Q: What does DFT-PBE give for a (001) film of TaSi2 (about 9 Å thick, with Nb for the outermost Ta)?
A: The DOS within ~0.2 eV of EF is 0.801 states/eV per atom.

Task: estimate the PW91 result for WMoGeSi3 (Amm2, orthorhombic) (remark: doubtful).
Answer: DOS within ~0.2 eV of EF 0.110 states/eV per atom

Task: estimate the DFT-PBE result for the γ-TiCu (0 0 1) surface (P4/nmm, tetragonal) (5.9 Å film).
Answer: DOS within ~0.2 eV of EF 2.341 states/eV per atom

Q: What does DFT (LDA) give for the (110) surface of Heusler MnCo2Si (Fm-3m) (5.8 Å film)?
A: The DOS within ~0.2 eV of EF is 0.846 states/eV per atom and the largest local spin magnetic moment μ_spin is 2.954 μ_B.

Q: What does optB86b-vdW give for the Ru2PtNi (1 1 0) surface (Pmmm, orthorhombic) (4.3 Å film)?
A: The DOS within ~0.2 eV of EF is 1.619 states/eV per atom.

Q: What does revPBE+SOC give for the (110) surface of TaVC2 (P4/mmm) (10.8 Å film)?
A: The DOS within ~0.2 eV of EF is 0.516 states/eV per atom.

Task: estimate the PBE+D3(BJ)+U result for SnCuO2 (P4mm).
Answer: DOS within ~0.2 eV of EF 0.489 states/eV per atom

Q: What does r2SCAN+rVV10 give for an isolated sheet of NbMoSe4 (Cm, monoclinic) (1 layer)?
A: The DOS within ~0.2 eV of EF is 0.545 states/eV per atom.